Computed values

compound & symmetry & functional & Hill-averaged shear modulus G$_H$ [GPa] & E$_{Hill}$ [GPa] & c$_{11}$ [GPa] & c$_{12}$ [GPa] & c$_{13}$ [GPa] & c$_{33}$ [GPa] \\
\hline
PdNiSn$_4$ & R-3m & PET-OMat-S (machine-learned potential) & 9.38 & 26.99 & 82.38 & 69.69 & 70.10 & 82.83 \\